Task: estimate the rev-vdW-DF2 result for N2O(ads) → NO(ads) + N(ads) on Ru(0001) with 1.3 nm⁻² of preadsorbed 2,4-dimethylpentadienyl (1.59 nm² cell, dmpd: 2,4-dimethylpentadienyl).
Answer: length of the breaking N-N bond at the TS 1.64 angstrom, ν‡ (magnitude of the imaginary frequency, fixed slab) 333 cm^-1, net Bader charge of the adsorbate at the transition state -1.27 e and change in forward activation energy on including zero-point energy -0.02 eV

Task: estimate the rev-vdW-DF2 result for the reaction N2H4* → 2 NH2* on Rh(211) precovered with 1.7 (EtCp) per nm² (slab area 1.78 × 10⁻¹⁴ cm² per cell).
Answer: length of the breaking N-N bond at the TS 1.84 angstrom, ν‡ (magnitude of the imaginary frequency, fixed slab) 381 cm^-1, net Bader charge of the adsorbate at the transition state -0.04 e and change in forward activation energy on including zero-point energy -0.10 eV